{"formula": "vacuum-separated Hf₀.₅Zr₀.₅O₂ (110) slab containing 8 cation layers and constructed from the monoclinic structure (space group P21/c)", "case": "Hf/Zr alternating plane by plane, after adsorption of 3 H₂O per side per 38 Å² cell", "xc": "one-shot HSE06 on r2SCAN+rVV10 orbitals and geometries", "remark": "the same calculation in r2SCAN+rVV10 missed its lab check", "specific surface energy (mean of both faces, relative to the crystal and free H2O at 0 K) [J/m2]": -0.2, "average adsorption energy E_ads per H₂O molecule, referenced to the clean slab (negative if favourable) [eV]": -1.313}
{"formula": "antipolar o-HfO₂ (001) film (Pbca, freestanding, 6 cation layers thick)", "case": "Miller indices referred to a 10.0 × 5.2 × 5.0 Å cell, 2 H₂O adsorbed per 52 Å² surface cell on each side", "xc": "one-shot HSE06 on r2SCAN+rVV10 orbitals and geometries", "remark": "the same calculation in r2SCAN+rVV10 missed its lab check", "specific surface energy (mean of both faces, relative to the crystal and free H2O at 0 K) [J/m2]": 0.7, "average adsorption energy E_ads per H₂O molecule, referenced to the clean slab (negative if favourable) [eV]": -1.710}
{"formula": "t-ZrO₂ (112) slab in vacuum (P42/nmc, 8 cation layers)", "case": "clean slab, indexed to a 3.6 × 3.6 × 5.2 Å bulk cell", "xc": "HSE06 on r2SCAN+rVV10 geometries", "remark": "not checked against measurements; it may have no barrier to the lower form; only metastable", "specific surface energy (mean of both faces) [J/m2]": 1.6, "E_rel (reference: bulk monoclinic P21/c) [meV per cation]": 557.7, "abs(E_vac(top face) − E_vac(bottom face)) [eV]": 0.03}